Simulation summary

compound & space group & system & theory & remark & Nb-Al bond length (most elongated bond of this type) under a tensile strain of 20% [Å] & Nb-Al bond length (most elongated bond of this type) under a tensile strain of 22.5% [Å] & Nb-Al bond length (most elongated bond of this type) under a tensile strain of 25% [Å] & Nb-Al bond length (most elongated bond of this type) under a tensile strain of 27.5% [Å] & Nb-Al bond length (most elongated bond of this type) under a tensile strain of 30% [Å] & Nb-Al bond length (most elongated bond of this type) under a tensile strain of 32.5% [Å] \\
\hline
tetragonal niobium trialuminide & No. 139 & D022 structure, uniaxial tension along [001] at a constant hydrostatic pressure of 8 GPa, all other stress components relaxed, stress and strain measured from the hydrostatic state & r2SCAN & past the first instability in r2SCAN & 3.129 & 3.170 & 3.211 & 3.253 & 3.295 & 3.337 \\